Calculated properties

At the rev-vdW-DF2 level, HfCp2Me2 adsorbed on bare Mo(110) (intact molecule, surface coverage 0.89 nm^-2) (remark: partly dissociated, with a bond stretched by over 18%; at best metastable, as a reacted form is lower in r2SCAN+rVV10) shows a shortest bond from adsorbate Hf to surface Mo of 2.76 angstrom.